DFT results

F-doped silicon oxide (SiOF) with 7 at.% F (amorphous Si36F8O68 model), reaction Si-F + HF → Si-F + HF of one molecule with one Si-F bond, lowest identified by screening such bonds by r2SCAN on r2SCAN+rVV10 geometries (remark: barely checked against measurements; the glass is a bond-switching model; probably about 0.2 eV too low, to judge by coupled cluster on molecules) → transition-state energy relative to the gas-phase molecule and pristine glass 1.11 eV
B3 aluminum arsenide, hydrogen-for-arsenic substitution (H_As) by hybrid DFT (HSE06) → highest stable charge q 2 e
aqueous [Mg(NH2OH)(OH)(H2O)4]⁺, octahedral, singlet, ligand bound by 1 amine N, protonated at O on N; ligand, in any protonation state: hydroxylamine by ωB97M-V/SMD//B3LYP-D4 with 12 explicit outer waters → intrinsic atomic orbital charge summed over the explicit outer waters 0.23 e
indium aluminum nitride (InAl7N8) (Cm), interstitial tungsten (W_i), chemically ordered alloy by DFT (r2SCAN) (remark: the spin is unsure; a lower state may be missing) → W site-projected magnetic moment inside the PAW augmentation sphere, defect charge +2 1.41 μB, W site-projected magnetic moment inside the PAW augmentation sphere, defect charge +1 0.70 μB